Within GGA-PBEsol, Cl₅K₂Sc (space group P4/mmm) (remark: doubtful) is found to have an electron effective mass of 2.58 m_e. Bi₂CaO₆Sr (space group R3) (-2.25% biaxial strain in the (10-10) plane) was studied in PET-MAD-S 1.6 (machine-learned potential), where its energy relative to the unstrained cell equals 7.217 meV/atom and its mean in-plane stress, positive in tension equals -3.420 GPa. Within DD-PBE0, Mg₄O₅Zn (space group I4/m) (+1.5% biaxial strain in the (100) plane) is found to have a theoretical smallest direct gap of 6.519 eV. C₃Ge₄Pb (space group P3m1) was studied in GFN1-xTB (tight binding), where its lowest optical phonon at the zone centre (negative if imaginary) equals 46.87 cm⁻¹. magnesium metastannate (MgSnO₃) (space group C2/m) was studied in GGA-PBEsol, where its volume equals 11.9 Å³/atom. Within PET-OMat-S (machine-learned potential), Cd₂MgS₂Te (space group P3m1) is found to have a shear modulus (Hill average) of 14.16 GPa, a Young's modulus (Hill average) of 38.41 GPa, an elastic constant C11 of 68.02 GPa, an elastic constant C12 of 33.24 GPa, an elastic constant C13 of 30.32 GPa and an elastic constant C33 of 77.20 GPa. Within GGA-PBEsol, 2H-metallic silver (+2% biaxial strain in the (11-20) plane) is found to have a lowest optical phonon at the zone centre (negative if imaginary) of 57.81 cm⁻¹. MoNb₂Ti (space group C2/m) was studied in HSE06, where its theoretical band gap equals 0.00 eV. BeCsI₅Mg (space group P1) was studied in TASK (remark: doubtful), where its electron effective mass equals 1.30 m_e. Within PET-OMat-S (machine-learned potential), Al₅N₄P (space group I4̄m2) (remark: without LO-TO splitting) is found to have a highest zone-center phonon of 721 cm-1. Cd₃SnTe₄ (space group I4̄2m) was studied in PET-OMat-S (machine-learned potential) (remark: without LO-TO splitting), where its highest zone-center phonon equals 132 cm-1. Within SevenNet-0 (machine-learned potential), K2Ag2ThS4 (space group C2/m) (+1.6% uniaxial strain along [100]) is found to have a lowest optical phonon at the zone centre (negative if imaginary) of 48.55 cm⁻¹. CaI₆RbSb (space group P312) (+1.5% biaxial strain in the (0001) plane, other dimensions held) was studied in r2SCAN+D4, where its energy relative to the unstrained cell equals 2.121 meV/atom and its mean in-plane stress, positive in tension equals 0.484 GPa. Within GGA-PBEsol, Na2H2SSe (space group Pm) is found to have a hole mass (harmonic mean over directions) of 0.661 m_e, a shear modulus (Hill average) of 7.56 GPa, a Young's modulus (Hill average) of 20.24 GPa, a Poisson's ratio (Hill average) of 0.338 and a longitudinal speed of sound in a polycrystal of 3.531 km/s. Within PBEsol+DMFT, Co3PtSi4 (space group R3) is found to have a largest lasting moment of a d shell in the paramagnet of 0.101 μB, a largest instantaneous moment of a d shell of 1.320 μB and a mass enhancement of the quasiparticles of 1.224. Within HSE06, Na2Pb2S3 (space group C2/m) (-0.75% uniaxial strain along [001]) is found to have a theoretical band gap of 1.90 eV. CSi₂Sn (space group Fmm2) (+1.2% biaxial strain in the (001) plane) was studied in GGA-PBEsol, where its volume equals 18.8 Å³/atom. As₃Ba₄BiO₁₀ (space group P1) was studied in SevenNet-0+D3(BJ) (machine-learned potential), where its shear modulus (Hill average) equals 18.70 GPa, its Young's modulus (Hill average) equals 48.33 GPa, its Poisson's ratio (Hill average) equals 0.292, its longitudinal speed of sound in a polycrystal equals 3.291 km/s, its transverse speed of sound in a polycrystal equals 1.784 km/s and its elastic Debye temperature equals 226.4 K. Within GGA-PBEsol, Cu2Ge (space group Fm-3m) is found to have a volume of 14.6 Å³/atom. Within GGA-PBEsol, MgO₅Zn₄ (space group I4/mmm) is found to have a formation energy of -1.64 eV/atom. Within HSE06, CrLi₂O₂ (space group P3̄m1) (remark: not the ground state) is found to have a magnetic moment of 0.60 μB/atom. CdHg3S3Se (space group R3m) was studied in Stillinger-Weber (force field), where its bulk modulus equals 62 GPa. L12 Ir₃Ti (space group Pm3̄m) was studied in SevenNet-0 (machine-learned potential), where its formation energy equals -0.72 eV/atom. AgCa₁₀Cu (space group I4/mmm) (-2.4% biaxial strain in the (110) plane) was studied in r²SCAN, where its lowest optical phonon at the zone centre (negative if imaginary) equals 48.04 cm⁻¹. Within HSE06, Nb₇Pt (space group I4/mmm) is found to have a theoretical band gap of 0.00 eV. Y2SeS (space group R3m) was studied in r²SCAN, where its density of states within about 0.4 eV of the Fermi level equals 0.227 states/eV per atom and its highest zone-centre vibration of the computed cell equals 320.0 cm⁻¹. magnesium germanium diarsenide (MgGeAs₂) (space group I4̄2d) (at 1.5 GPa) was studied in r²SCAN, where its lowest optical phonon at the zone centre (negative if imaginary) equals 73.50 cm⁻¹. Mg2ZnC3N6 (space group C2/m) was studied in GGA-PBEsol (remark: doubtful: it relaxed to a cell whose proportions differ from the given one's by over 8%), where its static dielectric constant equals 10.9. Be₂BiGe₂Sb₃ (space group C2) was studied in rev-vdW-DF2, where its theoretical band gap equals 0.00 eV. Within GGA-PBEsol, Ca3N2 (space group P-3m1) (remark: without LO-TO splitting) is found to have a highest zone-center phonon of 410 cm-1. strontium pernitride (SrN₂) (space group I4/mmm) was studied in HSE12, where its theoretical band gap equals 0.00 eV. H₆Mg₂Ru (space group Fm3̄m) was studied in optB88-vdW, where its volume equals 8.1 Å³/atom.